Simulation summary

crystal  case  method  remark  passivation energy gain relative to 2 free H atoms (positive = bound), for charge +1 both with and without the added atoms [eV]  binding energy (positive if bound) relative to 2 free H atoms (Fermi level at the CBM of orthorhombic Hf0.5Zr0.5O2) [eV]
an O vacancy with added 2 H near the interface of orthorhombic Hf0.5Zr0.5O2(100) on amorphous SiO2  1.9 Å into the amorphous SiO2 from interface 1  DFT-HSE06  one site in one model; not checked against measurements  5.13  6.12